Ba3Sr6In2As6Te3 (Aem2) by r2SCAN+rVV10 → volume 34 A^3/atom